DFT results

compound  space group  theory  remark  excess enthalpy over a mechanical mixture of P63/mmc Nb2CuAl3 and P63/mmc Mo2CuAl3 [meV atom⁻¹]
Al3CuMoNb  P63mc  revTPSS  doubtful: it includes the strain energy of another functional's geometry  -15.12